Q: What does LAK on r2SCAN geometries give for an O atom (bonded to 2 In, 1 Ga and 1 Zn; 3.85 Å from the defect) at interstitial H (charge +1; as a hydroxyl; nearest metals Zn at 2.3 Å, Zn at 2.4 Å, Zn at 2.5 Å, In at 2.5 Å and In at 2.7 Å) in amorphous InGaZnO4 (a-InGaZnO4) (remark: such values missed their lab check; a learned potential made the glass)?
A: The quadrupole coupling C_Q of ¹⁷O is -1.60 MHz.